Simulation summary

formula; case; theory; result
gaseous NiHF; name: fluorohydridonickel; ωB97X-D3(BJ); "Hirshfeld charge on Ni 0.48 e; Hirshfeld charge on H -0.13 e; Hirshfeld charge on F -0.35 e; Hirshfeld Nα − Nβ for the Ni atom 1.85; Hirshfeld Nα − Nβ for the H atom 0.04; Hirshfeld Nα − Nβ for the F atom 0.10"
gaseous Ni(CO)3(N2); name: tricarbonyl(dinitrogen)nickel; ωB97X-D3(BJ); "Hirshfeld charge on Ni -0.05 e; stockholder (Hirshfeld) charge on each carbon monoxide ligand -0.01 e; Hirshfeld charge on the dinitrogen ligand 0.08 e"
gaseous Ni(CO)3(PMe3); name: tricarbonyl(trimethylphosphine)nickel; ωB97X-D3(BJ); "Hirshfeld charge on Ni -0.13 e; stockholder (Hirshfeld) charge on each carbon monoxide ligand -0.04 e; Hirshfeld charge on the trimethylphosphine ligand 0.25 e"
gaseous Ni(PF3)2; name: bis(trifluorophosphine)nickel; ωB97X-D3(BJ); "Hirshfeld charge on Ni -0.07 e; Hirshfeld charge on each trifluorophosphine ligand 0.04 e"